Computed values

tetragonal ordered In0.8Ga0.2P0.8As0.2(100) surface [I-4m2, No. 119], 4.1 Å film | vdW-DF2 | ionization potential (IP) 5.38 eV
wurtzite CdTe(10-10) surface [P63mc, No. 186], 15.8 Å film | vdW-DF-cx | ionization potential (IP) 5.35 eV; vs experiment: CdTe (phase not stated): ionisation energy 5.78 eV (p-type, quoted as hole affinity)
trigonal ordered In0.5Ga0.5Se [P3m1, No. 156], 2D form, 2 layers | rev-vdW-DF2 | ionization potential (IP) 5.84 eV
In2TeS [Pmn21], (110) surface, 12.5 Å film | DFT-HSE06 | ionization potential (IP) 5.40 eV
tetragonal AgBiCl6Rb2(100) surface [I4/m, No. 87], 11.0 Å film | DFT-PBEsol | ionization potential (IP) 5.67 eV
tetragonal Cu2MgSe4Si(100) surface [I-42m, No. 121], 5.7 Å film | DFT-r2SCAN (remark: doubtful: the cells may differ in a second way, such as a distortion that only some of them made, so their differences needn't come from the stated change) | ionization potential (IP) 5.55 eV
triclinic Se4TeV [P-1, No. 2], 2D form, 1 layer | rVV10 | ionization potential (IP) 5.17 eV
β-cristobalite-type GeO2(110) surface [I-42d, No. 122], 5.4 Å film | DFT-r2SCAN | ionization potential (IP) 8.34 eV
monoclinic Ag2O3Te(001) surface [P21/c, No. 14], 7.2 Å film | DFT-HSE06 | ionization potential (IP) 5.64 eV
tetragonal AgAlSe2(101) surface [P42/m, No. 84], 4.3 Å film | HSEsol | ionization potential (IP) 6.29 eV
stannite CuInS4Zn2(100) surface, 13.6 Å film | r2SCAN+D3(BJ)-ATM+SOC | ionization potential (IP) 5.24 eV
InSb5Se4Te5 [Cm], sheet, 1 layer | DFT (LDA) (remark: doubtful) | ionization potential (IP) 4.98 eV
monoclinic PRuS(001) surface [P21/c, No. 14], 10.8 Å film | MVS | ionization potential (IP) 5.44 eV
tetragonal CdPbSe4Zn2(100) surface [I-4, No. 82], 15.3 Å film | vdW-DF2 | ionization potential (IP) 5.52 eV
In3Al2P4As [Imm2], (010) surface, 8.1 Å film | vdW-DF2 | ionization potential (IP) 5.34 eV
orthorhombic AlAs3BGa(010) surface [Imm2, No. 44], 11.3 Å film | HSE03 | ionization potential (IP) 5.00 eV
K2MgGeS4 [I-42m], (100) surface, 7.6 Å film | mBEEF | ionization potential (IP) 6.72 eV
orthorhombic Al2BiO8Sb(010) surface [Cmmm, No. 65], 9.8 Å film | DFT (LDA) | ionization potential (IP) 7.65 eV
SrAuBi [P63mc], (11-20) surface, 9.6 Å film | DFT-HSE06 | ionization potential (IP) 3.50 eV
tetragonal AlInSrTe4(100) surface [P4/nbm, No. 125], 12.4 Å film | DFT-PBEsol | ionization potential (IP) 5.47 eV
Ba2NH [P-3m1], (11-20) surface, 9.6 Å film | SCAN | ionization potential (IP) 1.86 eV
monoclinic Al2Ga3N2P3(010) surface [Cm, No. 8], 7.1 Å film | r2SCAN+D4 | ionization potential (IP) 5.71 eV
monoclinic CoI2O6(100) surface [P21, No. 4], 10.8 Å film | LDA+U | ionization potential (IP) 5.83 eV
monoclinic AlAs4BGa2(010) surface [Cm, No. 8], 3.8 Å film | r2SCAN+rVV10 | ionization potential (IP) 5.61 eV
TiS [I41md], (100) surface, 11.2 Å film | rev-vdW-DF2 | ionization potential (IP) 4.67 eV
LuOBr [R-3m], sheet, 1 layer | r2SCAN+D4 | ionization potential (IP) 7.46 eV
ordered W0.5Mo0.5S0.5Se1.5, 2D form | MS0 (remark: doubtful) | ionization potential (IP) 5.67 eV
orthorhombic ordered La2S0.5Se2.5(100) surface [Immm, No. 71], 8.6 Å film | DFT-HSE06 | ionization potential (IP) 5.63 eV
tetragonal CsH4KPd(100) surface [I-4m2, No. 119], 15.2 Å film | HISS+SOC | ionization potential (IP) 5.64 eV
tetragonal Cl5Cs2Tl(100) surface [I4mm, No. 107], 7.7 Å film | DFT (LDA) | ionization potential (IP) 7.09 eV
NaTlO2 [I41/amd], (101) surface, 4.3 Å film | r2SCAN+rVV10 | ionization potential (IP) 4.91 eV
orthorhombic F4Zr [Ccce, No. 68], 2D form, 2 layers | rVV10 | ionization potential (IP) 10.00 eV